bare W(110), one impact of a neutral 5 eV Cl atom, incident along the normal, on a line that passes 0.87 Å from W at the top and 0.84 Å from W 2.1 Å below the top, slab at 0 K, depths below the host's highest atom, negative above it by r2SCAN molecular dynamics (remark: the total energy wasn't well conserved; one trajectory, not a mean) → net potential-energy increase ΔE_p after 57.5 fs -3.23 eV, net potential-energy increase ΔE_p after 68.4 fs -2.69 eV, net potential-energy increase ΔE_p after 193.3 fs -2.31 eV, net potential-energy increase ΔE_p after 318.4 fs -0.60 eV, net potential-energy increase ΔE_p after 466.5 fs 0.37 eV, net potential-energy increase ΔE_p after 699.8 fs 0.45 eV
MoS₂ (monolayer), one impact of a neutral 25 eV Ne atom, incident at 90° to the surface plane, undeflected path 1.44 Å from one S and 1.89 Å from a second, both in the topmost layer, target temperature 0 K, depth increasing inward from the highest host atom by r2SCAN molecular dynamics (remark: one trajectory, not a mean) → net potential-energy increase ΔE_p after 212.9 fs 10.46 eV, net potential-energy increase ΔE_p after 424.9 fs 8.67 eV
amorphous SiO₂ slab bearing 1.4 free OH groups per square nanometer, one impact of a neutral 25 eV Kr atom, incident along the normal, aimed at a point 0.1 Å from the highest Si atom, on a line that passes 1.28 Å from O at the top and 1.96 Å from H 0.1 Å above the top, slab at 0 K, depths below the host's highest atom, negative above it by r2SCAN molecular dynamics (remark: the total energy wasn't well conserved; one trajectory, not a mean; a learned potential made the glass) → net potential-energy increase ΔE_p after 405.5 fs 9.29 eV
clean Si₀.₅Ge₀.₅(100) p(2x2) slab with tilted dimers, one impact of a neutral 5 eV H atom, along the surface normal, targeted 0.1 Å off the highest Si atom, path 0.10 Å from Si (0.9 Å deep) and 1.97 Å from Ge (3.1 Å deep), 0 K slab, depth zero at the host's highest atom, positive downward by r2SCAN molecular dynamics (remark: one trajectory, not a mean) → net potential-energy increase ΔE_p after 11 fs -0.83 eV, net potential-energy increase ΔE_p after 13 fs -0.18 eV, net potential-energy increase ΔE_p after 54.2 fs 0.31 eV